{"formula": "amorphous In-Ga-Zn oxide (In:Ga:Zn = 1:4:1)", "case": "O atom (bonded to 3 Ga; 3.49 Å from the defect) at an O vacancy (charge +2; the missing O was bonded to 3 Ga; nearest metals Ga at 2.4 Å, Ga at 2.7 Å, Ga at 2.9 Å, Ga at 3.3 Å and Ga at 3.5 Å)", "xc": "LAK on r2SCAN geometries", "remark": "such values missed their lab check; a learned potential made the glass", "C_Q (e²qQ/h) of ¹⁷O [MHz]": 6.01}
{"formula": "amorphous mixed oxide of indium, gallium and zinc in the atomic proportions 2:1:2", "case": "O atom (bonded to 2 In and 2 Zn; to 2 In, 1 Ga and 1 Zn without the defect; 2.41 Å from the defect) at an O vacancy (charge 0; the missing O was bonded to 1 In and 3 Zn; nearest metals Zn at 1.5 Å, In at 1.9 Å, Zn at 2.3 Å, Zn at 2.5 Å and Zn at 3.7 Å)", "xc": "DFT (r2SCAN)", "remark": "such values missed their lab check; a learned potential made the glass", "C_Q (e²qQ/h) of ¹⁷O [MHz]": 4.42, "quadrupolar asymmetry": 0.67}